First-principles data

| Crystal | Symmetry | Theory | Remark | K0 [GPa] |
|---|---|---|---|---|
| GaPOS3 | P1 | GGA-PBEsol | - | 26 |
| K4Na2Li2Te3Se | Fmm2, orthorhombic | PET-OMat-S (machine-learned potential) | - | 18 |
| Sc4As3Te | Cmmm, orthorhombic | GGA-PBEsol | - | 87 |
| YScIn6 | P4/mmm, tetragonal | HSE | - | 61 |
| Mg2GeSiN4 | I-4 | GAM | - | 155 |
| LiFe2IO6 | R3 | GGA-PBEsol | - | 81 |
| Zr4RhGa | I422, tetragonal | PET-OMat-S (machine-learned potential) | - | 110 |
| Ga2Sb2SeSTe4 | P2/m | rVV10 | - | 35 |
| Fe2Ni3Cu | P4/mmm | EAM (force field) | - | 139 |
| Sc4Zr2Al2ON | I4/mmm, tetragonal | PET-OMat-S (machine-learned potential) | - | 113 |
| GaAlBSbP2 | C2, monoclinic | MACE-MPA-0 (machine-learned potential) | - | 75 |
| ScAs3Te6 | R3m | PET-OMAD-S+D3(BJ) (machine-learned potential) | - | 51 |
| NbRhCo2 | P4/mmm, tetragonal | PET-OMAD-S (machine-learned potential) | - | 227 |
| K2Li4PSb | Pmm2, orthorhombic | HISS | - | 21 |
| TaMo6 | R-3m, rhombohedral | PET-OMat-S (machine-learned potential) | - | 242 |
| La5AgS8 | F-43m, cubic | GGA-PBEsol | - | 53 |
| Al3As3Si3SeS2 | P31m, trigonal | PBEsol+D3(BJ) | - | 42 |
| HfCuPtPd | Pmmm | GGA-PBEsol | - | 198 |
| Li2CdI4 | Cmmm, orthorhombic | GGA-PBEsol | - | 18 |
| Cs2MgPbCl6 | Fm-3m | PET-MAD-S 1.6 (machine-learned potential) | - | 30 |
| NbV3Au4Al4 | C2/m, monoclinic | MACE-MPA-0 (machine-learned potential) | not the ground state | 133 |
| ordered Mg0.5Cd0.5Se | Cm, monoclinic | r²SCAN | - | 51 |
| B4PAs2Sb | R3m | GGA-PBEsol | - | 134 |
| CoNi7 | Fm-3m | HSE | doubtful | 128 |